Q: What does HSE06 give for MgV4InN2 (magnesium vanadium indium nitride) [P-6m2]?
A: The D(E) averaged from about 0.2 eV below to about 0.2 eV above EF is 0.539 states/eV per atom.

Q: What does PBEsol give for Li3F2Cl [P-3m1]?
A: The computed bandgap energy is 4.5 eV.

Q: What does PBEsol give for BaMg2P2 (barium magnesium phosphide) [I4/mmm]?
A: The atomic volume is 23 Å^3/atom.

Q: What does LAK give for Heusler FeCo2Ge [Fm-3m] (-0.8% strain applied along the [111] axis)?
A: The D(E) averaged from about 0.2 eV below to about 0.2 eV above EF is 0.145 states/eV per atom, the electron spin polarization in an energy window around EF is 99.61 % and the largest local spin magnetic moment μ_spin is 3.129 μ_B.

Q: What does r2SCAN give for CuInNO [Pmc21]?
A: The frequency of the lowest Γ-point optical mode (negative values denote imaginary frequencies) is 62.86 cm-1.

Q: What does optB86b-vdW give for the Nb-Mo compound Nb6Mo [C2/m]?
A: The D(E) averaged from about 0.2 eV below to about 0.2 eV above EF is 1.244 states/eV per atom.

Q: What does HSE06 give for MgTiF6 (magnesium titanium fluoride) [Fm-3m]?
A: The computed bandgap energy is 6.9 eV.

Q: What does HSE06 give for Mg5Y3 [I4/mmm] (on the lattice of Mg5Sc3)?
A: The D(E) averaged from about 0.2 eV below to about 0.2 eV above EF is 0.563 states/eV per atom.

Q: What does r2SCAN give for the Ti-Ni compound Ti3Ni [Pm-3n]?
A: The atomic volume is 15 Å^3/atom.

Q: What does PBEsol give for In3AlSbN3 [Pmm2]?
A: The frequency of the lowest Γ-point optical mode (negative values denote imaginary frequencies) is 68.43 cm-1.

Task: estimate the r2SCAN result for Ge2AlTaO6 [R-3m].
Answer: atomic volume 12 Å^3/atom

Q: What does r²SCAN+SOC give for MoPt2-type VPt2?
A: The D(E) averaged from about 0.2 eV below to about 0.2 eV above EF is 0.664 states/eV per atom and the average Fermi velocity is 4.645 10⁵ m/s.

Task: estimate the PBEsol result for monoclinic fergusonite LuNbO4 (+1.6% strain applied along the [100] axis).
Answer: ΔE vs. the undeformed cell 1.154 meV per atom and uniaxial tensile stress (negative in compression) 1.854 GPa

Task: estimate the PET-OMat-S (machine-learned potential) result for the Nb-W-Al-Cu compound NbWAlCu [Pmm2].
Answer: frequency of the lowest Γ-point optical mode (negative values denote imaginary frequencies) -74.54 cm-1

Q: What does vdW-DF2 give for CdGaF6 (cadmium gallium fluoride) [R-3]?
A: The D(E) averaged from about 0.2 eV below to about 0.2 eV above EF is 1.193 states/eV per atom.

Q: What does rev-vdW-DF2 give for WCl6 (tungsten chloride) [R-3]?
A: The frequency of the lowest Γ-point optical mode (negative values denote imaginary frequencies) is 77.20 cm-1.

Q: What does LDA give for GaS (gallium sulfide) [R-3m] ([11-20]–[0001] shear strain: +1.5%)?
A: The ΔE vs. the undeformed cell is 0.189 meV per atom and the shear stress τ is 0.183 GPa.

Q: What does HSE03 give for Ni2B (nickel boride) [I4/mcm] ((001) in-plane biaxial strain of -2%) (remark: without LO-TO splitting)?
A: The highest optical phonon frequency at Γ is 491 cm-1.

Q: What does PBEsol give for Cs2Cd2SnTe4 [C2/m] (-3% uniaxial strain along [100], other dimensions held)?
A: The ε(0) is 20.

Task: estimate the HSE06+D3 result for HgB2C8N8 [P-3m1] ((0001) in-plane biaxial strain of -3%) (remark: without LO-TO splitting).
Answer: highest optical phonon frequency at Γ 2430 cm-1

Task: estimate the HSE06 result for LiTiNO [Pmmn].
Answer: computed bandgap energy 2.2 eV

Task: estimate the PBEsol result for the Ta-Cu-Ga compound TaCuGa2 [P4/mmm].
Answer: D(E) averaged from about 0.2 eV below to about 0.2 eV above EF 0.228 states/eV per atom, average Fermi velocity 7.406 10⁵ m/s, G_VRH 81.67 GPa, modulus of elasticity (Hill average) 209.5 GPa, single-crystal elastic constant C11 247.1 GPa and single-crystal elastic constant C12 116.5 GPa

Task: estimate the B3LYP result for LiCuIn2Te4 [I-42m].
Answer: atomic volume 33 Å^3/atom

Task: estimate the HSE03+SOC result for ZnPtAs [F-43m] (on the lattice of MgPtAs).
Answer: computed bandgap energy 0.0 eV